Ba₂SrV₂O₈ in R-3m
functional: PET-MAD-S 1.6 (machine-learned potential)
second-order elastic constant C44: 31.95 GPa
maximum zone-centre phonon frequency ω_max of the modelled cell: 880.1 cm⁻¹
Poisson's ratio (Voigt–Reuss–Hill average): 0.322
longitudinal sound velocity v_l (polycrystalline): 4.986 km s⁻¹
S-wave velocity of the polycrystalline material: 2.557 km s⁻¹
θ_D from elastic constants: 342.9 K

TaHfMoRh in P4mm
functional: PET-OMat-S (machine-learned potential)
bulk modulus B: 197 GPa

YIrSi₃ in I4mm
functional: PET-OMat-S (machine-learned potential)
E_form: -0.79 eV atom⁻¹

LaLuY2O6 in Pm, +1% uniaxial strain along [100]
functional: r²SCAN
a-axis length: 5.927 Å
cell parameter along the b axis: 3.663 Å
lattice parameter c: 6.503 Å
crystallographic density D_x: 6.912 g/cc
average nearest-neighbor distance ⟨d_NN⟩: 2.260 Å
shortest Y nearest-neighbour distance: 2.173 Å